With HSE06, we obtain for titanium incorporated on the zirconium sublattice (Ti<sub>Zr</sub>) (site 2 of 3) in Zr<sub>2</sub>S<sub>3</sub> [P-31c] (on 1 of 16 sublattice sites) (remark: doubtful: it includes the strain energy of another functional's geometry) a substitution energy of 0.38 eV. Calculations on bismuth incorporated on the tellurium sublattice (Bi<sub>Te</sub>) in ordered PbS<sub>0.5</sub>Se<sub>0.25</sub>Te<sub>0.25</sub> [Pmm2] (on 1 of 4 sublattice sites) with GGA-PBEsol (remark: doubtful) yield a substitution energy of 1.25 eV. With r²SCAN, we obtain for arsenic incorporated on the germanium sublattice (As<sub>Ge</sub>) in Ni<sub>5</sub>SnGe [P4/mmm] (on 1 of 4 sublattice sites) a substitution energy of -0.37 eV. With r2SCAN+SOC, we obtain for thallium incorporated on the aluminum sublattice (Tl<sub>Al</sub>) in Ti<sub>4</sub>Al [C2/c] (on 1 of 6 sublattice sites) (remark: doubtful: it includes the strain energy of another functional's geometry) a substitution energy of 0.90 eV. With vdW-DF, we obtain for copper incorporated on the iridium sublattice (Cu<sub>Ir</sub>) in IrRh [R-3m] (on 1 of 16 sublattice sites) (remark: doubtful: it includes the strain energy of another functional's geometry) a substitution energy of 0.14 eV. Calculations on bromine incorporated on the sulfur sublattice (Br<sub>S</sub>) (next to 2 Ba, 3 K and 1 Th) in K<sub>2</sub>BaThS<sub>4</sub> [P2/m] (on 1 of 16 sublattice sites) with GGA-PBEsol yield a substitution energy of 0.49 eV. With HSE06, we obtain for boron incorporated on the gallium sublattice (B<sub>Ga</sub>) in InGa<sub>2</sub>Al<sub>3</sub>P<sub>6</sub> [P1] (on 1 of 6 sublattice sites) (remark: doubtful: it includes the strain energy of another functional's geometry) a substitution energy of 1.32 eV. Calculations on gallium incorporated on the platinum sublattice (Ga<sub>Pt</sub>) (next to 5 Se and 1 Te) in ordered TiPtSe<sub>3.5</sub>Te<sub>0.5</sub> [Pm] (on 1 of 4 sublattice sites) with r2SCAN+rVV10 yield a substitution energy of 0.23 eV. Calculations on silver incorporated on the ruthenium sublattice (Ag<sub>Ru</sub>) in Mo<sub>2</sub>RuAl<sub>5</sub> [P4/mmm] (on 1 of 4 sublattice sites) with optB88-vdW (remark: doubtful: it includes the strain energy of another functional's geometry) yield a substitution energy of 0.33 eV. With GGA-PBEsol, we obtain for bismuth incorporated on the indium sublattice (Bi<sub>In</sub>) in rock salt InN (on 1 of 16 sublattice sites) a substitution energy of 1.33 eV. With GGA-PBEsol, we obtain for K substituting for Sr (site 1 of 2) in Sr2Ag2SeTeF2 [P4mm] (1 in 8) a substitution energy of 2.29 eV. Calculations on sulfur incorporated on the oxygen sublattice (S<sub>O</sub>) in Ba<sub>2</sub>ScIrO<sub>6</sub> [Fm-3m] (on 1 of 18 sublattice sites) with GGA-PBEsol (remark: doubtful: the cell isn't fully relaxed) yield a substitution energy of 3.45 eV.